Computed values

aqueous species Hf(H3SiO4)(OH)2(H2O)3⁺, distorted octahedral, singlet, ligand bound by 1 O, protonated at O ×3; ligand, in any protonation state: silicate by ωB97M-V/SMD//B3LYP-D4 with no outer waters → Wiberg bond order between hafnium and the coordinating oxygen of the ligand 0.75, smallest Wiberg bond order among the Hf–OH bonds 0.91, maximum hafnium–hydroxide bond order (Wiberg) 0.92, minimum Hf–water Wiberg bond order 0.32, WBI_max(Hf–OH₂) 0.35